Compound; Space group; System; Method; Remark; Energy of cleavage [J/m2]
3R-MoSe₂; -; 2D sheet, 4 layers; rVV10; -; 0.48
BiVC₂; P6₃mc; 2D sheet, 3 layers; PET-OMat-S+D3(BJ) (machine-learned potential); -; 0.69
BiVSe₄; P2/m; 2D sheet, 1 layer; PBE+D3(BJ); doubtful: the cell's symmetry or starting geometry may have kept it from a lower structure; 0.53
CuI; P3m1; 2D sheet, 1 layer; r2SCAN+D3(BJ); -; 0.28
Al₂TeSe; R3m; 2D sheet, 3 layers; LDA; -; 0.16
WVS₄; Pmmn; 2D sheet, 2 layers; LDA; doubtful: it includes the strain energy of another functional's geometry; 0.27
SrBiS₂F; P4/nmm; 2D sheet, 2 layers; r2SCAN+D3(BJ); -; 0.59
ZrTe2; P-3m1; sheet, 5 layers; LDA; -; 0.39